Simulation summary

Crystal; Symmetry; Functional; Remark; Result
Bi2O2S; Pnnm; LDA; -; atomic volume 17.3 Å3/atom
BeAg2PbO4; I-4; HSE06; doubtful: it includes the strain energy of another functional's geometry; E_f -0.88 eV atom⁻¹